At the PET-OMat-S (machine-learned potential) level, Ir5Pt3Ni2 (space group Cm, no. 8) (Cm configuration, 55% heteroatomic pairs) shows a configurational energy relative to the ordered Cm structure containing 52% unlike pairs of 15.01 meV per atom.